Computed values

| Crystal | Space group | Case | Functional | Remark | Result | measured |
|---|---|---|---|---|---|---|
| MnHgCl₂ | #12 | - | SevenNet-0 (machine-learned potential) | doubtful: it relaxed to a cell whose proportions differ from the given one's by over 8% | volume 31 Å³ per atom | - |
| chalcopyrite zinc tin nitride | - | - | PBEsol on HSE06 bands with spin–orbit coupling | - | orientation-averaged electron mobility at 300 K 2404 cm²/(V s); basal-plane electron mobility at 300 K 2394 cm²/(V s); 300 K electron mobility along the crystallographic c-axis 2425 cm²/(V s); electron mobility along the stress direction at 300 K 2425 cm²/(V s); average electron mobility perpendicular to the stress at 300 K 2394 cm²/(V s); μh (300 K, directional average) 65.32 cm²/(V s) | ZnSnN2 (phase not stated): electron mobility = 0.998 cm²/(V s) (film, nanostructure, 5.5e+17 carriers per cm³, nanocrystalline, annealed at 300 C in Ar), electron mobility = 10 cm²/(V s) (highest obtained, unintentionally n-type, defective film on yttria-stabilized zirconia) |
| In5As3SO2 | Pmm2 | - | N12 | - | volume 26 Å³ per atom | - |
| Sc₂AuCuGe₂ | #156 | - | PET-OMAD-S (machine-learned potential) | without LO-TO splitting | top zone-centre optical mode 267 1/cm | - |
| Mg2Sc6N | Fm-3m | - | LDA | - | volume 20 Å³ per atom | - |
| MnRuNiAl | F-43m | +2.25% uniaxial strain along [001] | r²SCAN+rVV10 | - | volume 13 Å³ per atom | - |
| Cd₃Hg₂Se₅ | #119 | [100] axis strained uniaxially by -2% | MACE-MPA-0+D3(BJ) (machine-learned potential) | - | E(ε) − E(0) 1.118 meV atom⁻¹; applied uniaxial stress (σ > 0 for tension) -0.618 GPa | - |
| NaCuC₂ | #123 | under biaxial strain of +2% in the (110) plane | PBEsol | - | volume 18 Å³ per atom | - |
| manganese silicide (MnSi) | #221 | - | HSE06 | - | calculated energy band gap 0.0 eV | MnSi (P213): band gap = 0 eV (a metal, no gap) |
| InSnSb | #156 | [0001] axis strained uniaxially by +1.5% | LDA | - | mean density of states in a window of roughly ±0.2 eV centred on EF 0.389 states/eV per atom; avg. Fermi velocity vF 9.246 10⁵ m/s; applied uniaxial stress (σ > 0 for tension) 0.383 GPa | - |
| CsRbPtH₂ | #160 | - | PBEsol | - | static εr 6 | - |
| CuZn₃Te₄ | #215 | under biaxial strain of +2% in the (110) plane | MACE-MPA-0 (machine-learned potential) | - | lowest Γ-point phonon frequency excluding acoustic modes (imaginary reported as negative) 52.85 1/cm | - |